DFT results

monoclinic InGaAsSb (space group Pm, monoclinic), neutral In vacancy (site 2 of 3), 24-atom cell, from the pure elements
functional: DFT (PBEsol)
remark: doubtful
ΔEf: 2.7 eV

rhombohedral PbCdS2(11-20) surface (space group R-3m, rhombohedral), 8.0 Å film
functional: DFT (PBEsol)
mean nearest-neighbour distance: 2.567 Å
geometric slab thickness excluding atomic radii: 6.510 Å
min. internuclear distance: 2.497 Å

GeSi2 (space group Imm2), (010) surface, 11.7 Å film, hydrogen-capped
functional: HSE06@PBE
IP: 4.9 eV

trigonal Cd3Hg3S5Se (space group P3m1, trigonal), Bi atom occupying a S lattice site (site 1 of 5), 6.67% Bi
functional: r2SCAN meta-GGA
lattice parameter a: 4.232 Å
c lattice constant: 20.89 Å
average nearest-neighbor distance at the 4-coordinate dopant site: 2.803 Å
relative change in volume per atom: 2.331 %